a regular O atom near the interface of Al2O3 on cation-terminated In0.5Ga0.5As(001), 0.5 Å into the amorphous Al2O3 from interface 1, the upper cation-terminated (001) face of In0.5Ga0.5As against Al2O3, total charge +1, reaction: H in a bond of the channel → H on the interface's O by r²SCAN + transition-state theory with a kT/h prefactor (remark: one path at one site in one model; the bonds that change differ from those named; not checked against measurements) => log10 kf (kf in s⁻¹, ZPE-corrected) at 125 °C 3.3, log10 kf (kf in s⁻¹, ZPE-corrected) at 400 °C 7.4
SiO2 on biaxially strained Si0.5Ge0.5(001) (in-plane lattice constant of Si), Si dangling bond (backed by two Si and one Ge, a centre of the Pb family) near the interface, 0.9 Å into the Si0.5Ge0.5 from interface 1, total charge 0, reaction: Si• + HF → Si-F + H by HISS + transition-state theory with a kT/h prefactor (remark: one path at one site in one model; the released atom ends up bonded, not free; an end point may not be fully relaxed; more than one step, with one saddle converged; not checked against measurements) => log10 kf (kf in s⁻¹, ZPE-corrected) at 125 °C -4.1, log10 kf (kf in s⁻¹, ZPE-corrected) at 400 °C 3.1
N dangling bond (backed by two Al and one Ga) near the interface of SiO2 on the polar faces of Al0.25Ga0.75N, 0.8 Å into the Al0.25Ga0.75N from interface 2, the N face, (000-1), of Al0.25Ga0.75N against SiO2, total charge 0, reaction: N-H + H′2 → N-H′ + HH′ by HSE06 + transition-state theory with a kT/h prefactor (remark: one path at one site in one model; not checked against measurements) => log10 kf (kf in s⁻¹, ZPE-corrected) at 125 °C -5.8, log10 kf (kf in s⁻¹, ZPE-corrected) at 400 °C 2.1, decadic logarithm of the ZPVE-corrected rate constant of the reverse reaction in s⁻¹ at 125 °C -5.8, decadic logarithm of the ZPVE-corrected rate constant of the reverse reaction in s⁻¹ at 400 °C 2.1
three-coordinated Si dangling-bond site (all three neighbours O) near the interface of SiO2 on a Si(001) substrate, interface model 4, 3.8 Å into the amorphous SiO2 from interface 1, total charge +1, reaction: Si-H + H on an anion → bare Si + H2 by r²SCAN + transition-state theory with a kT/h prefactor (remark: one path at one site in one model; the bonds that change differ from those named; the reactants have a lower arrangement; the same calculation in HSE06 missed its lab check) => log10 kf (kf in s⁻¹, ZPE-corrected) at 125 °C 8.9, log10 kf (kf in s⁻¹, ZPE-corrected) at 400 °C 10.8
an O vacancy near the interface of Al2SiO5 on GaN(0001), 2.4 Å into the amorphous Al2SiO5 from interface 1, the Ga face, (0001), of GaN against Al2SiO5, total charge 0, reaction: Si-Si + H2 → Si-H + H-Si by HISS + transition-state theory with a kT/h prefactor (remark: one path at one site in one model; the reactants have a lower arrangement; not checked against measurements) => log10 kf (kf in s⁻¹, ZPE-corrected) at 125 °C 4.5, log10 kf (kf in s⁻¹, ZPE-corrected) at 400 °C 8.2
a C dangling bond (backed by three Si) near the interface of SiO2 on the polar faces of 4H-SiC, 0.8 Å into the 4H-SiC from interface 2, the C face, (000-1), of 4H-SiC against SiO2, total charge +1, reaction: among the atoms of C-H + H in a bond of the channel, a step that breaks C-H and Si-H and forms C-H and C-Si by r²SCAN + transition-state theory with a kT/h prefactor (remark: one path at one site in one model; a more direct path may be much lower; the same calculation in HSE06 missed its lab check) => log10 kf (kf in s⁻¹, ZPE-corrected) at 125 °C 3.5, log10 kf (kf in s⁻¹, ZPE-corrected) at 400 °C 7.6
SiO2 on biaxially strained Si0.75Ge0.25(001) (in-plane lattice constant of Si), Si dangling bond (backed by two Si and one Ge, a model of the Pb1 centre) near the interface, 1.0 Å into the Si0.75Ge0.25 from interface 1, total charge 0, reaction: Si-H + NH3 → Si-NH2 + H2 by r²SCAN+rVV10 + transition-state theory with a kT/h prefactor (remark: one path at one site in one model; the bonds that change differ from those named; an end point may not be fully relaxed; not checked against measurements) => log10 kf (kf in s⁻¹, ZPE-corrected) at 125 °C -10.2, log10 kf (kf in s⁻¹, ZPE-corrected) at 400 °C -0.5, decadic logarithm of the ZPVE-corrected rate constant of the reverse reaction in s⁻¹ at 125 °C -10.3, decadic logarithm of the ZPVE-corrected rate constant of the reverse reaction in s⁻¹ at 400 °C -0.6
oxygen vacancy near the interface between a HfO2/SiO2 stack and Si0.75Ge0.25(001) strained to the silicon lattice, 0.3 Å into the Si0.75Ge0.25 from interface 1, the upper (001) face of Si0.75Ge0.25 against SiO2, total charge 0, reaction: Si-Si + H2 → Si-H + H-Si by HSE06 + transition-state theory with a kT/h prefactor (remark: one path at one site in one model; not checked against measurements) => log10 kf (kf in s⁻¹, ZPE-corrected) at 125 °C -17.1, log10 kf (kf in s⁻¹, ZPE-corrected) at 400 °C -4.6, decadic logarithm of the ZPVE-corrected rate constant of the reverse reaction in s⁻¹ at 125 °C -6.9, decadic logarithm of the ZPVE-corrected rate constant of the reverse reaction in s⁻¹ at 400 °C 1.4
an O vacancy near the interface of amorphous SiO2 on β-Ga2O3(-201), 6.1 Å into the β-Ga2O3 from interface 1, total charge +2, reaction: H in the O vacancy + H on a nearby anion → the vacancy + H2 by HSE06 + transition-state theory with a kT/h prefactor (remark: one path at one site in one model; not checked against measurements) => log10 kf (kf in s⁻¹, ZPE-corrected) at 125 °C 0.2, log10 kf (kf in s⁻¹, ZPE-corrected) at 400 °C 5.7, decadic logarithm of the ZPVE-corrected rate constant of the reverse reaction in s⁻¹ at 125 °C 7.7, decadic logarithm of the ZPVE-corrected rate constant of the reverse reaction in s⁻¹ at 400 °C 10.0
Ge dangling-bond center with three Ge-O back bonds near the interface of nitrided GeO2 on (001)-oriented Ge, 5.1 Å into the amorphous GeO2 from interface 1, total charge 0, reaction: Ge• + HCl → Ge-Cl + H by LC-ωPBE + transition-state theory with a kT/h prefactor (remark: one path at one site in one model; the released atom ends up bonded, not free; not checked against measurements) => log10 kf (kf in s⁻¹, ZPE-corrected) at 125 °C 2.1, log10 kf (kf in s⁻¹, ZPE-corrected) at 400 °C 6.8, decadic logarithm of the ZPVE-corrected rate constant of the reverse reaction in s⁻¹ at 125 °C -3.2, decadic logarithm of the ZPVE-corrected rate constant of the reverse reaction in s⁻¹ at 400 °C 3.6
normal Si-O bond near the interface of a-Al2O3 on a-SiO2, 0.4 Å into the amorphous Al2O3 from interface 1, total charge 0, reaction: Si-O + HF → Si-F + H-O by RPBE + transition-state theory with a kT/h prefactor (remark: one path at one site in one model; an end point may not be fully relaxed; not checked against measurements) => log10 kf (kf in s⁻¹, ZPE-corrected) at 125 °C -9.7, log10 kf (kf in s⁻¹, ZPE-corrected) at 400 °C -0.2, decadic logarithm of the ZPVE-corrected rate constant of the reverse reaction in s⁻¹ at 125 °C 4.6, decadic logarithm of the ZPVE-corrected rate constant of the reverse reaction in s⁻¹ at 400 °C 8.2
normal Si-O bond near the interface of a-La2O3 on a-SiO2, 2.7 Å into the amorphous SiO2 from interface 1, total charge 0, reaction: Si-O + NH3 → Si-NH2 + H-O by HISS + transition-state theory with a kT/h prefactor (remark: one path at one site in one model; not checked against measurements) => log10 kf (kf in s⁻¹, ZPE-corrected) at 125 °C -20.6, log10 kf (kf in s⁻¹, ZPE-corrected) at 400 °C -6.7, decadic logarithm of the ZPVE-corrected rate constant of the reverse reaction in s⁻¹ at 125 °C -22.2, decadic logarithm of the ZPVE-corrected rate constant of the reverse reaction in s⁻¹ at 400 °C -7.6